With GGA-PBEsol, we obtain for a neutral Sr interstitial in SrRhCoO6 in P312 (27-atom cell) a D(E) averaged from about 0.4 eV below to about 0.4 eV above EF of 0.673 states/eV per atom, a spin polarisation near the Fermi level of -17.59 %, a net spin magnetic moment per cell of 3.671 μ_B and a maximum local spin moment of 0.631 μ_B. With HSE06 hybrid DFT, we obtain for Ti3Mo2Ni in P4/mmm a D(E) averaged from about 0.4 eV below to about 0.4 eV above EF of 0.857 states/eV per atom. With TM, we obtain for a neutral silicon-site vacancy (site 3 of 6) in tetragonal CSi5 in P-4m2 (cell size N_atoms = 48) (remark: doubtful) a D(E) averaged from about 0.4 eV below to about 0.4 eV above EF of 0.138 states/eV per atom. With HSE06 hybrid DFT, we obtain for orthorhombic Al6CoCu2Ni3 in Amm2 a D(E) averaged from about 0.4 eV below to about 0.4 eV above EF of 0.275 states/eV per atom. Calculations on Y substituting for Ti in TiRh3 in Pm-3m (12.5% Y) with BEEF-vdW yield a D(E) averaged from about 0.4 eV below to about 0.4 eV above EF of 0.967 states/eV per atom. With HSE06 hybrid DFT, we obtain for tungsten at a substitutional site in Au (1 out of 27) a D(E) averaged from about 0.4 eV below to about 0.4 eV above EF of 0.366 states/eV per atom. With HSE06 hybrid DFT, we obtain for substitutional nickel on the iron site (16-fold site) in cubic Fe5Hf in F-43m (1 out of 20) a D(E) averaged from about 0.4 eV below to about 0.4 eV above EF of 0.371 states/eV per atom, a spin polarisation near the Fermi level of -9.48 %, a net spin magnetic moment per cell of 49.96 μ_B and a maximum local spin moment of 3.253 μ_B. With HSE06 hybrid DFT, we obtain for L12 AuCu3 in Pm-3m a D(E) averaged from about 0.4 eV below to about 0.4 eV above EF of 0.220 states/eV per atom.